DFT results

When nitrogen on the oxygen site with added fluorine near the interface of a-Al2O3 on a-InGaZnO4 (at a depth of 6.5 Å in amorphous InGaZnO4 from interface 1) is calculated with DFT-r2SCAN (remark: one site in one model; shallow levels aren't counted; includes a wider rearrangement of the stack; its depth differs with its charge), the stable charge state at the a-InGaZnO4 VBM is 6 e.